When Ag2CoGaF7 [Imma] is calculated with r2SCAN+U shifted to the HSE06 gap, the onset of direct absorption at 1 per μm is 4.11 eV, the calculated onset above band gap is 1.21 eV, the onset of direct absorption at 10 per μm is 6.47 eV, the direct absorption at 589 nm is 0.00 per μm and the efficiency of an ideal solar cell 0.5 μm thick by direct absorption is 0.5 %.
When LaMg₂Sn₂ [I4/mmm] is calculated with r²SCAN, the interband ε2 (3 eV) is 15 and the interband ε2 (5 eV) is 6.9.
We ran r2SCAN+rVV10 on C6H4Cl2N2NiO [P2/c] and found that its mean electron effective mass is 3.10 m_e.
When Y₃InN₂ [P6₃/mmc] is calculated with HSE, the calculated band gap is 0.00 eV.
We ran r²SCAN on CaPd₂Ge [Cmcm] and found that its mean Bader basin volume (Ca) is 13.5 Å³, its mean Bader basin volume (Pd) is 22.3 Å³ and its mean Bader basin volume (Ge) is 16.7 Å³.
When Sc5Zr4Zn [P4/mmm] is calculated with r²SCAN, the volume is 22.7 Å³/atom.
When RbKGa₂Cl₈ [R3̄] is calculated with r2SCAN+rVV10 shifted to the HSE06 gap, the onset of direct absorption at 1 per μm is 6.19 eV, the calculated onset above band gap is 0.04 eV, the onset of direct absorption at 10 per μm is 6.62 eV, the direct absorption at 589 nm is 0.00 per μm and the efficiency of an ideal solar cell 0.5 μm thick by direct absorption is 0.0 %.
We ran r2SCAN+rVV10 on RbCuPtSe₃ [P2₁/m] and found that its formation energy is -0.61 eV/atom.
When SrCaSi4 [P-3m1] is calculated with r²SCAN, the resistivity times mean free path along worst axis is 63.1 ×10⁻¹⁶ Ω m².
When olivine-type Mg₂GeS₄ is calculated with r²SCAN, the electron mass (along c) is 0.52 m_e, the electron mass (along b) is 0.57 m_e and the electron mass (along a) is 0.90 m_e.
We ran r2SCAN with spin–orbit coupling on ScTaCoRu [F4̄3m] and found that its orbital moments (spins along a, Sc) is -0.010 μB, its orbital moments (spins along a, Ta) is 0.013 μB, its orbital moments (spins along a, Co) is 0.061 μB and its orbital moments (spins along a, Ru) is 0.005 μB.
When RbCmW₂O₈ [C2/c] is calculated with r²SCAN, the net moment is 0.00 μB per formula unit.
We ran r²SCAN on GaCr₄N₃ [Cmcm] and found that its nearest neighbours (Cr–N) is 2.01 Å and its nearest neighbours (Ga–Cr) is 2.64 Å.
When Ni₂RhSb [I4̄m2] is calculated with r²SCAN, the mean Bader basin volume (Ni) is 11.2 Å³, the mean Bader basin volume (Rh) is 15.5 Å³ and the mean Bader basin volume (Sb) is 16.1 Å³.
When Ti₅Fe₄Sb₄ [R3m] is calculated with r²SCAN, the states at the Fermi level per eV per atom of its element (Ti 3d) is 0.34, the states at the Fermi level per eV per atom of its element (Fe 3d) is 0.70, the states at the Fermi level per eV per atom of its element (Sb 5s) is 0.004 and the states at the Fermi level per eV per atom of its element (Sb 5p) is 0.049.
We ran r²SCAN on BaPdPtSn [R3m] and found that its elastic constant (C11) is 134 GPa, its elastic constant (C12) is 64.7 GPa, its elastic constant (C13) is 33.0 GPa, its elastic constant (C33) is 86.4 GPa, its elastic constant (C44) is 15.2 GPa and its elastic constant (C14) is -2.3 GPa.